Calculated properties

At the DFT (r2SCAN) level, Np2Tc3Si4 in P21/c shows an occupation n_3p per Si atom of 2.6 and a Si 3p-band center vs. E_F (occupied states) of -3.43 eV.